Calculated properties

HISS gives a near-interfacial Cu_i defect in the SiO2-on-Si(001) structure (model #2) (2.7 Å into the Si from interface 1, bonded to 1 O + 6 Si at charge +1, bonded to 1 O + 1 Si at charge -1) (remark: one site in one model; shallow levels aren't counted; includes a wider rearrangement of the stack; its depth differs with its charge) a charge state of lowest formation energy with E_F at the silicon valence band edge of 1 e and an equilibrium charge state at E_F = E_C in Si of -1 e.